With BEEF-vdW, we obtain for $\mathrm{Y_{Ba}}$ (10-fold site) in BaBS$_{3}$ in #1 (1 in 6) a M$_{tot}$ per cell of 0.995 Bohr magnetons and a maximum site-projected spin moment of 0.131 Bohr magnetons.

Calculations on a neutral In vacancy in Rh7In in Fm-3m (32-atom cell) with DFT (r2SCAN) yield an electronic density of states near the Fermi level (within about 0.4 eV) of 1.117 states/eV per atom.